Simulation summary

Within LAK on r2SCAN geometries, a Ga atom (bonded to 4 O; 3.32 Å from the defect) at an O vacancy (charge +2; the missing O was bonded to 1 In, 2 Ga and 1 Zn; nearest metals In at 2.4 Å, Ga at 2.5 Å, Zn at 2.5 Å, Ga at 2.7 Å and Ga at 3.3 Å) in reduced-density amorphous InGaZnO4 (ρ = 5.53 g cm⁻³) (remark: such values missed their lab check; a learned potential made the glass) is found to have a quadrupole coupling C_Q of ⁷¹Ga of -14.9 MHz.